First-principles data

At the r2SCAN meta-GGA level, La2YSnC (P4/mmm) shows a wavelength (dip in reflectance) of 720 nm and a reflectance (dip in reflectance) of 39 %.

According to r2SCAN+rVV10, Sr2CaUS6 (P2_1/c, no. 14) has an energy above hull of 34 meV/atom, a cohesive energy of 5.07 eV/atom, a density of 4.21 g/cm³ and a formation energy with spin-orbit coupling of -2.035 eV/atom.